First-principles data

We ran DFT-PBEsol on Ti2Ta2NbIr5 (space group P4/mmm, No. 123) and found that its heat of formation is -0.7 eV/atom.
We ran WC on Ta3Co3Ge2Si (space group P-6, No. 174) (remark: doubtful: it includes the strain energy of another functional's geometry) and found that its heat of formation is -0.5 eV/atom.